Simulation summary

compound, system, method, remark, reactive adsorption energy from the gas (negative if exothermic) [eV]
Si2Cl6 on clean Ir(111), "coverage 0.98 per nm², reacted: split into SiCl2 (on Ir), SiCl3 (on Ir) and Cl (on Ir), 1 Si-Si and 2 Si-Cl bonds opened and 1 Si-Cl bond formed", r2SCAN+rVV10, this method missed its lab check; other products may be lower, -4.36